First-principles data

We ran PBEsol on platinum replacing silver at the pure edge (1/2)⟨110⟩ dislocation in metallic silver (Ag) [Fm$\bar{3}$m] (Burgers vector 1/2⟨110⟩, line along ⟨112⟩, glide plane (111), one defect per 9.9 Å of line) and found that its bulk value of the shortest Pt bond length is 2.84 Å and its Löwdin partial charge of Pt in bulk material is -0.27 e.